DFT results

* CsCaInS3 in Cmcm: vdW-DF3-opt2 V/N 29.1 A^3/atom
* Ag2TiO3 in P63: r²SCAN+U modulus of rigidity 36 GPa, modulus of elasticity in tension 97 GPa
* Tl₃AsS₄ in I-43m, #217: r²SCAN+rVV10 magnetization M 0.00 μB per atom
* Cs₂SrPdF₆ in Fm-3m, #225: a learned potential, Reuss's bound at 300 K, on a structure that the potential relaxed and DFT didn't Reuss bulk modulus at room temperature from a machine-learning interatomic potential 57.2 GPa
* CuHg₂CdGaTe₅ in C222₁, #20: r²SCAN+rVV10 enthalpy of formation -0.28 eV per atom
* La3Ga2AlCr2O12 in I41/acd: r2SCAN magnetization M 0.00 μB per atom
* Ge4Mo3N9 in R3m: r2SCAN calculated density 6.44 g/cm³, E_compound − E_competing phases 48 meV atom⁻¹, cohesive energy 5.05 eV per atom, DOS at the Fermi level 0.08 per eV per atom
* Cu₂ZnSiTe₄ in I-42m, #121: HSE06+D3 magnetization M 0.00 μB per atom
* HfAlB4 in P6/mmm: r2SCAN enthalpy of formation -0.49 eV per atom
* Sc₃As₂Te in P-3m1, #164: r2SCAN minimum over directions of the r2SCAN phonon-limited resistivity ρ at room temperature 14.78 μΩ cm, resistivity anisotropy ρ_max/ρ_min (r2SCAN) 3.60, ρph(77 K) from Ziman's formula with r2SCAN 2.23 μΩ cm, phonon-limited (1/ρ)(dρ/dT) at room temperature from r2SCAN 0.380 % per K, τ_Drude (300 K, r2SCAN) 24.3 fs, r2SCAN plasma frequency 3.22 eV
* K₄Tl₄Al₆Si₆O₂₄ClF in P23, #195: r2SCAN enthalpy of formation -2.79 eV per atom
* Pd₃Ag₂Au₃ in I-4m2, #119, (116) slab: r2SCAN E_vac − EF 4.90 eV